DFT results

r²SCAN run on amorphous InGaZnO4, O atom (bonded to 2 Ga and 1 Zn; 2.72 Å from the defect) at an O vacancy holding one H (charge -1; as H on metal; the missing O was bonded to 2 Ga and 1 Zn; nearest metals Ga at 1.9 Å, Zn at 2.5 Å, Ga at 2.9 Å, Ga at 3.1 Å and In at 3.6 Å) (remark: not checked against measurements; a learned potential made the glass; metals trap two of the electrons, and in HSE06 such forms are almost never as stable as charge +1; includes a lasting rearrangement of the glass; without the cell's charged background, about 0.2 eV higher per unit of positive charge; with the core hole its sign may differ) finished: initial-state O 1s core-level binding energy shift relative to the O average in the defect-free film = 0.16 eV, initial-state O 1s core-level shift (CLS) from the same atom's binding energy in the pristine structure = 0.16 eV